DFT results

Calculations on *CH3CH(CH3)OH → *CH3CH(CH3)O + *H on CH2CHCH2*-precovered Ir(111), 2.9 CH2CHCH2* nm⁻² (1.03 nm² cell) with harmonic transition-state theory on RPBE//rev-vdW-DF2 (remark: any barrier to entering the layer is left out; may be too fast, as any rise to the separated fragments isn't counted) yield a log10 γ (reaction probability per gas-phase collision with the surface, no blocking by the layer, 300 °C) of -17.3. Calculations on the reaction Rh(EtCp)(cod)* → Rh(cyclo[CCH2CH2CHCHCH2CH2CH])(EtCp)* + H* on Rh(211) precovered with 7.9 O per nm² (1.78 nm² cell, cod: 1,5-cyclooctadiene) with harmonic transition-state theory on RPBE//rev-vdW-DF2 (remark: the layer rearranges into a higher form than its reference, and a lower one may exist; may be too fast, as any rise to the separated fragments isn't counted) yield a log10 γ (reaction probability per gas-phase collision with the surface, no blocking by the layer, 300 °C) of -25.9. With harmonic transition-state theory on rev-vdW-DF2, we obtain for the reaction Al(CH3)2Cl* → Al(CH3)Cl* + CH3* on Al/Sc-terminated Al3Sc(111) precovered with 2.5 (MeCp) per nm² (2.03 nm² cell) (remark: this method missed its lab check on clean surfaces' barriers; the surface itself rearranges; the layer rearranges into a higher form than its reference, and a lower one may exist; may include a further rebuilding of the surface; any barrier to entering the layer is left out; may be too fast, as any rise to the separated fragments isn't counted) a log10 γ (reaction probability per gas-phase collision with the surface, no blocking by the layer, 300 °C) of -3.8. Calculations on the reaction Ti(CH3CH(CH3)O)4* → Ti(CH3CH(CH3)O)3* + CH3CH(CH3)O* on Si-terminated C54-TiSi2(111) precovered with 7.7 CH3 per nm² (1.82 nm² cell) with harmonic transition-state theory on RPBE//rev-vdW-DF2 (remark: the surface itself rearranges; the layer rearranges into a higher form than its reference, and a lower one may exist; a lower path, on which other bonds change too, may exist; may be too fast, as any rise to the separated fragments isn't counted) yield a log10 γ (reaction probability per gas-phase collision with the surface, no blocking by the layer, 300 °C) of -59.4. Calculations on the elementary step Mo(acac)3* → Mo(CH3C(O)CC(CH3)O)(acac)2* + H* on Mo(110) with 11.4 Si nm⁻² preadsorbed (1.75 nm² cell, acac: acetylacetonate) with harmonic transition-state theory on RPBE//rev-vdW-DF2 (remark: may be too fast, as any rise to the separated fragments isn't counted) yield a base-10 logarithm of the reactive sticking coefficient at 300 °C of -23.1. With harmonic transition-state theory on rev-vdW-DF2, we obtain for splitting of Al(CH3)3* into Al(CH3)2* and CH3* on the (10-15) face of ruthenium with preadsorbed aluminum at 5.9 × 10¹⁴ cm⁻² (1.35 nm² cell) (remark: this method missed its lab check on clean surfaces' barriers; no saddle, as the path falls straight to the products; may be too fast, as any rise to the separated fragments isn't counted; further bonds break past the saddle) a base-10 logarithm of the reactive sticking coefficient at 300 °C of 0.0. With harmonic transition-state theory on RPBE//rev-vdW-DF2, we obtain for RuCl2(CO)3* → RuCl(CO)3* + Cl* on a RuSi(110) slab (CsCl type, Ru/Si-terminated) with a preadsorbed Cl coverage of 5.1 nm⁻² (0.97 nm² cell) (remark: the surface itself rearranges; the layer rearranges into a higher form than its reference, and a lower one may exist; may be too fast, as any rise to the separated fragments isn't counted) a log10 γ (reaction probability per gas-phase collision with the surface, no blocking by the layer, 300 °C) of -12.7. With harmonic transition-state theory on RPBE//rev-vdW-DF2, we obtain for the reaction Al(CH3CH(CH2)CH3)3* → Al(CH3CH(CH2)CH3)2* + CH3CH(CH2)CH3* on Al-terminated θ-CuAl2(001) precovered with 1.1 iPr-amd per nm² (1.83 nm² cell, iPr-amd: N,N'-diisopropylacetamidinate) (remark: the layer rearranges into a higher form than its reference, and a lower one may exist; the barrier may be far too high, as the top wasn't joined to the reactant; any barrier to entering the layer is left out; no saddle, as the path falls straight to the products; may be too fast, as any rise to the separated fragments isn't counted) a log10 γ (reaction probability per gas-phase collision with the surface, no blocking by the layer, 300 °C) of -34.9. Calculations on the reaction SiH3CH3* → CH3* + SiH3* on Co/Si-terminated CoSi(100) precovered with 8.5 Cl per nm² (1.17 nm² cell) with harmonic transition-state theory on r²SCAN+rVV10//rev-vdW-DF2 (remark: the same calculation in rev-vdW-DF2 missed its lab check on clean surfaces' barriers; the saddle has no imaginary mode on a rigid slab; the layer rearranges into a higher form than its reference, and a lower one may exist; the slab's lower magnetic state isn't used) yield a log10 γ (reaction probability per gas-phase collision with the surface, no blocking by the layer, 300 °C) of -26.4. Calculations on the reaction ScCp3* → Sc(cyclo[CCHCHCHCH])Cp2* + H* on Sc/Si-terminated ScSi(010) (axes c < a < b) with harmonic transition-state theory on rev-vdW-DF2 (remark: this method missed its lab check on barriers) yield a base-10 logarithm of the reactive sticking coefficient at 300 °C of 0.0. Calculations on the reaction Pt(CH3)2(CO)2* → Pt(CH3)2(CO)* + CO* on Si-terminated PtSi(011) (axes b < a < c) precovered with 3.8 CH3 per nm² (1.58 nm² cell) with harmonic transition-state theory on RPBE//rev-vdW-DF2 (remark: may be too fast, as any rise to the separated fragments isn't counted) yield a log10 γ (reaction probability per gas-phase collision with the surface, no blocking by the layer, 300 °C) of -7.3. Calculations on the elementary step SiH3N(CH3)2* → SiH2N(CH3)2* + H* on NiSi2(111) (Si termination) with CO pre-adsorbed at 7.8 per nm² (1.15 nm² cell) with harmonic transition-state theory on RPBE//rev-vdW-DF2 (remark: the layer has a lower arrangement that the search missed; the layer is metastable; any barrier to entering the layer is left out; may be too fast, as any rise to the separated fragments isn't counted) yield a log10 γ (reaction probability per gas-phase collision with the surface, no blocking by the layer, 300 °C) of -19.1. With harmonic transition-state theory on optB88-vdW//rev-vdW-DF2, we obtain for the reaction NiCp(NO)* → Ni(Cp)* + NO* on Ni/Si-terminated NiSi(111) precovered with 2.6 Si per nm² (1.16 nm² cell) (remark: the same calculation in rev-vdW-DF2 missed its lab check on clean surfaces' barriers; may be too fast, as any rise to the separated fragments isn't counted) a base-10 logarithm of the reactive sticking coefficient at 300 °C of 0.0. With harmonic transition-state theory on rev-vdW-DF2, we obtain for the elementary step RuF5* → RuF4* + F* on RuAl(100) (Al termination) with CH3 pre-adsorbed at 5.6 per nm² (1.07 nm² cell) (remark: this method missed its lab check on clean surfaces' barriers; the layer rearranges into a higher form than its reference, and a lower one may exist; any barrier to entering the layer is left out) a log10 γ (reaction probability per gas-phase collision with the surface, no blocking by the layer, 300 °C) of 0.0. Calculations on the reaction Ni(CH2CHCH2)(Cp)* → Ni(Cp)* + CH2CHCH2* on Ni-terminated δ-Ni2Si(100) (axes b < a < c) precovered with 3.8 Cl per nm² (1.05 nm² cell) with harmonic transition-state theory on r²SCAN+rVV10//rev-vdW-DF2 (remark: the same calculation in rev-vdW-DF2 missed its lab check on clean surfaces' barriers; the barrier may be too high, as the path starts above the reactants' lowest state; the layer rearranges into a higher form than its reference, and a lower one may exist; may be too fast, as any rise to the separated fragments isn't counted) yield a log10 γ (reaction probability per gas-phase collision with the surface, no blocking by the layer, 300 °C) of 0.0. Calculations on the reaction TiCpCl3* → Ti(cyclo[CCHCHCHCH])Cl3* + H* on Al-terminated Al3Ti(110) precovered with 2.9 CH3CH(CH2)CH3 per nm² (1.4 nm² cell) with harmonic transition-state theory on r²SCAN+rVV10//rev-vdW-DF2 (remark: the same calculation in rev-vdW-DF2 missed its lab check on clean surfaces' barriers; the layer rearranges into a higher form than its reference, and a lower one may exist; the search may have missed a lower arrangement of the layer; any barrier to entering the layer is left out; may be too fast, as any rise to the separated fragments isn't counted) yield a log10 γ (reaction probability per gas-phase collision with the surface, no blocking by the layer, 300 °C) of -4.4.